{"compound": "reactant-side complex (gas-phase protolysis, Ta(NH2)3Cl2 + NH3 → Ta(NH2)4Cl + HCl)", "system": "singlet", "method": "ωB97X-D3(BJ)", "Ta-Cl distance (bond that the reaction breaks) [Å]": 2.43, "Ta-Cl Mayer bond order (bond that the reaction breaks)": 0.90, "H-N distance (bond that the reaction breaks) [Å]": 1.02, "H-N Mayer bond order (bond that the reaction breaks)": 0.96, "Ta-N distance (bond that the reaction forms) [Å]": 2.36, "Ta-N Mayer bond order (bond that the reaction forms)": 0.40}
{"compound": "the reaction Ir(acac)(CO)* → Ir(CO)* + acac* on Si-terminated IrSi(011) (axes b < a < c)", "system": "acac: acetylacetonate", "method": "harmonic transition-state theory on rev-vdW-DF2", "remark": "this method missed its lab check on barriers; DFT didn't follow the whole path", "log10 of the forward rate constant in s⁻¹ (200 °C)": 10.2, "log10 of the forward rate constant in s⁻¹ (300 °C)": 10.9, "log10 of the forward rate constant in s⁻¹ (400 °C)": 11.4, "log10 of the backward rate constant in s⁻¹ (300 °C, per site at unit coverages)": 12.7}
{"compound": "amorphous In-Ga-Zn-O (In:Ga:Zn = 1:3:6)", "system": "Zn atom (neighbours O at 1.86, 1.92, 1.98 and 1.99 Å; nearest metal Zn at 2.98 Å; 2.44 Å from the defect) at interstitial H (charge +1; as a hydroxyl; nearest metals Zn at 2.4 Å, Zn at 2.4 Å, Zn at 2.5 Å, Ga at 2.6 Å and Zn at 2.6 Å)", "method": "HSE06 on r²SCAN geometries", "remark": "such values missed their lab check; a learned potential made the glass", "quadrupole coupling C_Q of ⁶⁷Zn [MHz]": -20.8, "field-gradient asymmetry η": 0.45}
{"compound": "(101) surface of α-cristobalite SiO2 with 4.9 Q³ silanols/nm²", "system": "band of the symmetric C-H stretch of CH3 bonded to O (3 modes per cell) at the reacting site before the step O-Hf(OMe)3* + H2O → O-Hf(OH)(OMe)2* + MeOH (earlier: Hf(OMe)4 monomer binds at O-H and loses OMe as MeOH), 1.6 nm² cell", "method": "PBEsol", "remark": "such values missed their lab check in r2SCAN+rVV10", "harmonic wavenumber (intensity-weighted mean) [cm-1]": 2914}
{"compound": "pristine β-Si3N4(0001)", "system": "band of the Si-N stretch of N bonded to two C and Si (mixed with the symmetric N-C stretch of CH3 bonded to N; one mode per cell) at the reacting site after the step SiMe3(NMe2) → SiMe3* + NMe2*, 1.5 nm² cell", "method": "rev-vdW-DF2", "remark": "the product may have lower forms", "mean length of the stretching bonds [Å]": 1.713}
{"compound": "CH3OH* → CH3O* + H* on Hf/N-terminated HfN(100)", "method": "rev-vdW-DF2", "O-H distance in the transition state (breaking bond) [Å]": 1.25, "magnitude of the transition state's imaginary frequency (rigid slab) [cm-1]": 1114, "net Bader charge on the adsorbate in the transition state [e]": -0.20, "zero-point correction to the forward barrier [eV]": -0.15}
{"compound": "Ge(111), with one F on each top Ge atom", "system": "etch step (*Ge)2GeF2 + F(g) → (*Ge)GeF3 + *Ge• (F• breaking the Ge-Ge back bond; once the site has reacted with 1 F2), 1.25 nm² cell", "method": "r²SCAN+rVV10", "remark": "not checked against measurements; an adsorbed atom starts beneath the surface; its electronic state is in doubt", "reaction energy (from the separated reactants to the product) [eV]": -3.29}
{"compound": "4H-SiC", "space_group": "P63mc", "system": "B on C's site next to Mg on Si's site, 4H polytype, charge 0, spin 1/2, on the hexagonal site of Si and the quasi-cubic site of C, about C1 symmetry, nucleus: Mg with 3 C at 2.05 to 2.15 Å and 1 B at 2.29 Å, part of the defect, 2.15 Å from the atom with the most spin", "method": "PBEsol on HSE06 geometries", "remark": "this charge is never the stable one; the isotropic part lacks core polarization", "isotropic ²⁵Mg hyperfine coupling a [MHz]": 4.06, "axial ²⁵Mg hyperfine coupling b (A∥ = a + 2b) [MHz]": -2.05}
{"compound": "monoclinic ZrO2", "system": "Ge–Si defect pair (Ge_Zr–Si_Zr), charge +1, spin 1/2, about C1 symmetry, nucleus: Zr with 7 O at 2.04 to 2.27 Å, 2.25 Å from the atom with the most spin", "method": "r²SCAN on HSE06 geometries", "remark": "the isotropic part is numerically unsure by about 3 MHz; the isotropic part lacks core polarization; in a test radical the isotropic part was over 25% off the all-electron value", "isotropic ⁹¹Zr hyperfine coupling a [MHz]": 5.74}
{"compound": "an NbOI2-type monolayer of NbOClI (Cl and I on alternate bridges, with the metals paired across Cl)", "system": "in a form with the metals paired across the other halogen, from a polar start, on its own relaxed lattice", "method": "LDA", "remark": "not checked against measurements; it has no polar well", "energy relative to the polar form [meV per 8-atom cell]": 114.45}
{"compound": "amorphous InZnO_x (In/Zn = 1/3)", "system": "O atom (bonded to 1 In and 2 Zn; 2.59 Å from the defect) at interstitial H (charge -1; as H on metal; nearest metals Zn at 1.7 Å, In at 1.9 Å, Zn at 2.2 Å, In at 2.5 Å and Zn at 2.9 Å)", "method": "HSE06 on r²SCAN geometries", "remark": "such values missed their lab check; a learned potential made the glass; usually not the lowest form at this charge", "quadrupole coupling C_Q of ¹⁷O [MHz]": 2.36}
{"compound": "amorphous InGaO_x (In/Ga = 1/5)", "system": "interstitial H (charge +1)", "method": "r2SCAN", "remark": "not checked against measurements; a learned potential made the glass; without the cell's charged background, about 0.2 eV higher per unit of positive charge; with the core hole its sign may differ; some sites include a lasting rearrangement of the glass", "initial-state O 1s binding-energy shift (averaged over the O other than a hydroxyl's within 4 Å of the defect, relative to the same atoms without it, mean over 32 sites) [eV]": 0.11, "initial-state O 1s binding-energy shift (averaged over the O other than a hydroxyl's within 4 Å of the defect, relative to the same atoms without it, lowest of 32 sites) [eV]": -0.06, "initial-state O 1s binding-energy shift (averaged over the O other than a hydroxyl's within 4 Å of the defect, relative to the same atoms without it, highest of 32 sites) [eV]": 0.24}
{"compound": "aqueous cleavage of the Si-O bond of Si(OH)2F-OH by F⁻ with NH4⁺", "system": "3 further explicit waters, etchant at 1 mol/L, its parts already together, an alternative to the lowest path found, associative path", "method": "DLPNO-CCSD(T)/CBS//B3LYP-D4 plus ωB97M-V/SMD solvation", "remark": "this method missed its lab check", "Gibbs energy barrier at 25 °C (largest rise from the reactants or any minimum reached first) [kJ/mol]": 48.9}
{"compound": "bare Mo(110)", "system": "band of the in-plane vibration of H bonded to three Mo (mixed with the up-and-down vibration of H bonded to three Mo; 2 modes per cell) at the reacting site after the step BH3 → BH2* + H*, 1.1 nm² cell", "method": "r²SCAN+rVV10", "remark": "such values missed their lab check in r2SCAN+rVV10; the product may have lower forms", "harmonic wavenumber of the band's lowest mode [cm-1]": 798, "harmonic wavenumber of the band's highest mode [cm-1]": 812}
{"compound": "H-passivated diamond(111) surface, with every outermost C atom capped by one H", "system": "ordered monolayer of the alkyne C12H5F17 (C-H* + R-C≡CH → C-CH=CHR*, R = 1H,1H,2H,2H-perfluorodecyl), 3.65 molecules per nm², 2 per cell", "method": "BEEF-vdW on rev-vdW-DF2 geometries", "remark": "not checked against measurements", "reaction energy per molecule (from the uncoated surface and the gas, negative if favourable) [eV]": -1.69}
{"compound": "a-InGaZnO4 (low density, 4.75 g/cc)", "system": "O atom (bonded to 1 Ga and 2 Zn; 3.78 Å from the defect) at interstitial H (charge -1; as a hydroxyl; nearest metals Zn at 2.6 Å, Zn at 2.7 Å, In at 3.0 Å, Ga at 3.5 Å and In at 3.8 Å)", "method": "HSE06 on r²SCAN geometries", "remark": "such values missed their lab check; a learned potential made the glass; the structure isn't a minimum in HSE06; metals trap two of the electrons, and in HSE06 such forms are almost never as stable as charge +1; includes a lasting rearrangement of the glass", "quadrupole coupling C_Q of ¹⁷O [MHz]": 5.05}
{"compound": "bare monoclinic-phase HfO2 (-111) substrate", "system": "Co atom (bonded to 5 C and Co; one of 2 alike) of intact adsorbed dicobalt hexacarbonyl tert-butylacetylene, coverage 0.76 per nm²", "method": "r²SCAN on r²SCAN+rVV10 geometries", "remark": "at best metastable, as a reacted form is lower", "Bader charge of Co (ground state) [e]": 0.60, "Bader charge of Co (with the core hole, counting its charge) [e]": 0.41, "adsorbate's gain of Bader electrons with the core hole (which overstates the charge transfer)": 0.15, "range of the initial-state Co 2p3/2 shifts over the like atoms (highest less lowest) [eV]": 0.16}
{"compound": "Mg3CdTe4", "space_group": "P-43m", "system": "substitutional P impurity at the Te site, an ordered alloy", "method": "r²SCAN+rVV10 with HSE06 band edges", "remark": "this method missed its lab check", "highest stable charge [e]": 1, "lowest stable charge [e]": -1}
{"compound": "bixbyite In2O3", "space_group": "Ia-3", "system": "Ga on In's site next to Mo on In's site, charge +2, spin 1/2, on the In site with 6 O at a mean 2.19 Å and the In site with 6 O at a mean 2.19 Å, about C1 symmetry, nucleus: Mo with 6 O at 1.82 to 2.21 Å, part of the defect and with the most spin", "method": "PBEsol on HSE06 geometries", "remark": "not checked against measurements", "quadrupole coupling eQVzz/h of ⁹⁵Mo [MHz]": -2.70}
{"compound": "one He atom on free-standing monolayer 1H-MoSe2 with one Se vacancy in the upper face", "method": "transition-state theory on RPBE-D3(0) on r²SCAN+rVV10 geometries", "remark": "not checked against measurements; rough, by a factor of ten or more; no tunnelling", "log10 of the rate of crossing the barrier through the sheet in s⁻¹ (per opening, from the gas at 1 bar, 25 °C)": -73.9, "log10 of the rate of crossing the barrier through the sheet in s⁻¹ (per opening, from the gas at 1 bar, 400 °C)": -29.0}
{"compound": "TiSi", "space_group": "Pnma", "system": "Ru migration by the vacancy mechanism, on Ti's site, paired with a vacancy of Ti, axes b < c < a", "method": "r2SCAN", "Bader charge of Ru (at the transition state) [e]": -0.59, "magnetic moment of Ru (at the transition state) [μB]": 0, "relaxation volume (at the transition state) [Å³]": 0.1, "shortest Ru-Si distance (at the transition state) [Å]": 2.49, "shortest Ru-Ti distance (at the transition state) [Å]": 3.19}
{"compound": "Ta(110) + 0.8 Br nm⁻² (terrace)", "system": "etch step *Ta + *Br → TaBr(g) (the Ta is an adatom, and takes Br from the terrace), 1.23 nm² cell", "method": "rev-vdW-DF2//r²SCAN+rVV10", "remark": "not checked against measurements; a higher saddle may lie on the way; its electronic state is in doubt; the open-shell product is less sure", "overall barrier (largest rise from any state to a later one, desorption included) [eV]": 7.21}
{"compound": "wurtzite GaN", "space_group": "P6_3mc", "system": "substitutional Pd impurity at the Ga site, charge +1, spin 1, about C3v symmetry, nucleus: N with 1 Pd at 1.97 Å and 3 Ga at 2.00 Å, 1.97 Å from the atom with the most spin", "method": "r²SCAN on HSE06 geometries", "remark": "in a test radical the isotropic part was over 25% off the all-electron value", "isotropic ¹⁴N hyperfine coupling a [MHz]": 2.63, "axial ¹⁴N hyperfine coupling b (A∥ = a + 2b) [MHz]": -1.46}
{"compound": "bare C54-TiSi2(001)", "system": "C atom (bonded to H, N and 2 C; one of 2 alike) of intact adsorbed SiH3(NiPr2), coverage 0.64 per nm²", "method": "RPBE ΔSCF on r²SCAN+rVV10 geometries", "remark": "its lab check passed, but had no case like this; the thin slab distorts; the surface is metastable, as it has a lower form; a bond of the surface opens; the hole is probably overscreened in this small cell; a charge-transfer final state, so the main line may lie higher", "core-level C 1s binding energy (from the Fermi level, calibrated to one measured line) [eV]": 286.14}
{"compound": "CoO(s)", "space_group": "Fm-3m", "system": "etch reaction CoO(s) + 2 HCl(g) + 2 NH3(g) → CoCl2(NH3)2(g) + H2O(g)", "method": "rev-vdW-DF2//r²SCAN+rVV10", "remark": "only r2SCAN+rVV10 has a lab check's verdict; another spin state is close in energy", "overall reaction energy per atom removed [eV]": -1.59}
{"compound": "amorphous In-Ga-Zn-O (In:Ga:Zn = 3:1:1)", "system": "Zn atom (bonded to 3 O at 1.87 to 1.90 Å), defect-free, quenched sample 5", "method": "r²SCAN with semicore states", "remark": "such values missed their lab check; a learned potential made the glass", "quadrupole coupling C_Q of ⁶⁷Zn [MHz]": 55.9}
{"compound": "gas-phase formation of TaH4Br and SiH3Br from TaH3Br2 and SiH4 via ligand exchange", "method": "transition-state theory with Eckart tunneling on ωB97M-V//ωB97X-D3(BJ)", "remark": "not checked against measurements", "log10 of the rate constant in cm³ molecule⁻¹ s⁻¹ (100 °C, high-pressure limit)": -25.0, "log10 of the rate constant in cm³ molecule⁻¹ s⁻¹ (200 °C, high-pressure limit)": -22.6, "log10 of the rate constant in cm³ molecule⁻¹ s⁻¹ (300 °C, high-pressure limit)": -21.1, "log10 of the rate constant in cm³ molecule⁻¹ s⁻¹ (400 °C, high-pressure limit)": -20.1}
{"compound": "gaseous Sn(GeH3)Cl3", "system": "name: trichloro(germyl)tin", "method": "G0W0@ωB97X-D3(BJ)//ωB97X-D3(BJ)", "remark": "not checked against measurements", "binding energy of occupied level 2 (counted from the highest, with levels of like energy grouped) [eV]": 11.8, "binding energy of occupied level 3 (counted from the highest, with levels of like energy grouped) [eV]": 12.2, "binding energy of occupied level 4 (counted from the highest, with levels of like energy grouped) [eV]": 13.0, "binding energy of occupied level 5 (counted from the highest, with levels of like energy grouped) [eV]": 13.2, "binding energy of occupied level 6 (counted from the highest, with levels of like energy grouped) [eV]": 13.7, "binding energy of occupied level 7 (counted from the highest, with levels of like energy grouped) [eV]": 16.7}
{"compound": "amorphous In-Ga oxide (In:Ga = 3:1)", "system": "O atom (neighbours Ga at 1.88 Å (which has 3 O), In at 2.20 Å (6 O), In at 2.20 Å (5 O), In at 2.26 Å (6 O); 3.41 Å from the defect) at an O vacancy holding one H (charge -1; as H on metal; the missing O was bonded to 3 In and 1 Ga; nearest metals Ga at 1.7 Å, In at 1.9 Å, In at 2.4 Å, In at 2.5 Å and In at 3.6 Å)", "method": "r2SCAN", "remark": "not checked against measurements; a learned potential made the glass; it may ionize in a larger cell; metals trap two of the electrons, and in HSE06 such forms are almost never as stable as charge +1; without the cell's charged background, about 0.2 eV higher per unit of positive charge; with the core hole its sign may differ", "initial-state O 1s binding-energy shift (relative to its element's mean in the defect-free film) [eV]": 0.23, "initial-state O 1s binding-energy shift (relative to the same atom without the defect) [eV]": -0.39}
{"compound": "the reaction AlH(CH3)2* → Al(CH3)2* + H* on Al-terminated θ-CuAl2(001) precovered with 6.8 I per nm²", "system": "1.46 nm² cell", "method": "harmonic transition-state theory on r²SCAN+rVV10//rev-vdW-DF2", "remark": "the same calculation in rev-vdW-DF2 missed its lab check on clean surfaces' barriers; the surface itself rearranges; the layer rearranges into a higher form than its reference, and a lower one may exist", "log10 of the backward rate constant in s⁻¹ (300 °C, per site at unit coverages)": 0.0}
{"compound": "O loss from adsorbed HCOOH to give CHOH* and O* on Rh(111) after preadsorption of 1.9 C5H5 per nm²", "system": "1.57 nm² cell", "method": "optB88-vdW//rev-vdW-DF2", "remark": "the same calculation in rev-vdW-DF2 missed its lab check on clean surfaces' barriers", "reverse activation barrier from the separately adsorbed products [eV]": 0.74}
{"compound": "rhombohedral LaAlO3", "space_group": "R-3c", "system": "vacancy of Al, net spin 3 μB at charge +2 and 2 μB at charge +1", "method": "HISS + one-dimensional multiphonon theory with HSE06 coupling", "remark": "the same atoms are lower as another defect; the spin is unsure; such values missed their lab check badly, and real capture can be far faster", "direct multiphonon capture cross-section at 300 K (hole capture at charge +1) [cm²]": 2.7e-16}